Task: estimate the PBEsol result for KNaTa2O6 [Amm2] (+3% biaxial strain in the (100) plane, other dimensions held).
Answer: static relative permittivity 49.8

Task: estimate the r2SCAN result for Pd₅Fe₃ [Cmmm, orthorhombic] (ferromagnetic (100) planes stacked antiferromagnetically).
Answer: DOS within ~0.4 eV of EF 0.691 states/eV per atom, largest local magnetic moment (spin contribution) 3.449 Bohr magnetons and energy relative to the ferromagnetically initialized state 27.58 meV per Fe atom

Task: estimate the evGW0@r²SCAN result for HgI [I4/mmm, tetragonal] ((001) plane strained biaxially by -1%).
Answer: calculated smallest direct gap 3.250 eV

Q: What does optPBE-vdW give for Rh₂Ir₂ZrLa₃ [P4mm, tetragonal]?
A: The DOS within ~0.2 eV of EF is 0.602 states/eV per atom.

Q: What does PET-MAD-S 1.6 (machine-learned potential) give for ZnCa₄Te₅ [R3̄m, rhombohedral] (remark: without LO-TO splitting)?
A: The highest-frequency Γ mode without LO–TO splitting is 234 cm-1.

Task: estimate the WC result for PtRh₂Sc₃ [P4/mmm, tetragonal].
Answer: volume 16.7 Å^3/atom

Task: estimate the SOGGA11 result for Sc₂O₃ [C2/m, monoclinic] (+2.4% shear deformation between [001] and [010]).
Answer: directionally averaged hole effective mass (harmonic mean) 2.718 m_0

Q: What does r2SCAN give for WC-type MoC ((0001) in-plane biaxial strain of +1.5%, no out-of-plane cell relaxation)?
A: The calculated energy gap is 0.00 eV.
Experiment gives unstrained MoC (NaCl type, Fm-3m) a band gap of 0 eV (a metal, no gap).

Task: estimate the PBEsol+SOC result for HoSH [P-6m2] (on the lattice of HoSeH).
Answer: DOS within ~0.2 eV of EF 1.315 states/eV per atom, largest local magnetic moment (spin contribution) 3.670 Bohr magnetons and maximum absolute local orbital moment 4.069 Bohr magnetons

Task: estimate the PBEsol result for Nb₃Ti₃C₄ [P3m1, trigonal] (using the Ti₃Cr₃C₄ cell parameters).
Answer: DOS within ~0.2 eV of EF 0.412 states/eV per atom

Q: What does r²SCAN+D3(BJ) give for Re₂V₂Se₅Te₃ [P3m1, trigonal]?
A: The calculated energy gap is 0.00 eV.

Task: estimate the rev-vdW-DF2 result for Sc₂S₂Se [R3̄m, rhombohedral].
Answer: formation energy per atom -1.91 eV per atom

Q: What does PET-MAD-S 1.6 (machine-learned potential) give for ZnTi2O4 [Fd-3m] (-2% biaxial strain in the (111) plane)?
A: The volume is 10.6 Å^3/atom.

Q: What does PBEsol give for Al₅C₃N [P6₃mc, hexagonal]?
A: The stiffness matrix element C33 is 373.6 GPa, the stiffness matrix element C44 is 99.90 GPa, the ν (Hill average) is 0.228, the longitudinal sound speed in the polycrystalline material is 10.31 km s⁻¹, the S-wave velocity of the polycrystalline material is 6.122 km s⁻¹ and the θD^el is 898.8 K.

Q: What does HSE06 give for FeAgO4 [I-4] (-0.8% biaxial strain in the (100) plane)?
A: The volume is 14.8 Å^3/atom.

Q: What does PBEsol give for PbSi₂ [P3m1, trigonal]?
A: The ρ is 5.622 g/cm^3, the mean nearest-neighbour (NN) spacing is 2.467 Å, the a-axis length is 4.174 Å, the c-axis length is 20.63 Å and the mean distance between the lead site and the 4 closest atoms is 2.664 Å.

Q: What does PBEsol give for ordered Mg₀.₅Cd₀.₅Se [R3m, rhombohedral]?
A: The B0 is 50 GPa.

Task: estimate the TM result for D03-ordered AlFe₃ (under uniaxial strain of -3.6% in the [111] direction).
Answer: volume 11.2 Å^3/atom

Task: estimate the r2SCAN result for Cu₅NiPt₄ [P4/mmm, tetragonal] (remark: doubtful: it includes the strain energy of another functional's geometry).
Answer: formation energy per atom -0.10 eV per atom

Task: estimate the r2SCAN result for Ge₂HfSiO₈ [Pmmm, orthorhombic] (using the Ge₂TiSiO₈ cell parameters) (remark: doubtful: two programs disagree under PBEsol).
Answer: calculated smallest direct gap 2.563 eV

Task: estimate the HSE06 result for Ni2In-type CaH₂ (starting from the P63/mmc structure).
Answer: E_onset (α = 10 μm⁻¹) 3.610 eV, optical reflectivity at a wavelength of 589 nm 13.70 %, n at 589 nm 2.176, optical extinction coefficient at a wavelength of 589 nm 0.000, n at 193 nm 2.406 and optical extinction coefficient at a wavelength of 193 nm 1.957

Q: What does AK13 give for PtTi₃S₈ [R3̄m, rhombohedral] ((0001) plane strained biaxially by +1.5%)?
A: The calculated smallest direct gap is 0.770 eV.

Q: What does PET-OMat-S (machine-learned potential) give for Co₇Mo₃W₂Ti [R3m, rhombohedral]?
A: The B0 is 219 GPa.

Q: What does r²SCAN+D3(BJ) give for C4HN5 [P21/c] (+0.8% biaxial strain in the (010) plane)?
A: The directionally averaged hole effective mass (harmonic mean) is 5.614 m_0.